DFT results

MnGa$_2$SbO$_8$ in Cmmm, at 20 GPa / GGA-PBEsol / magnetization M: 0.2 μB/atom
Ge2H12B2N2 in P21/c / rVV10 (remark: doubtful) / hole effective mass (harmonic mean over directions): 1.571 mₑ
Ca$_2$AuO$_2$I in R-3m, +0.75% biaxial strain in the (10-10) plane / DFT-LDA / strain energy per atom: 0.725 meV per atom / average of the two in-plane principal stresses (tension taken as positive): 0.812 GPa
Sc$_2$GeTe$_4$ in I-4m2 / r²SCAN / enthalpy of formation: -0.9 eV/atom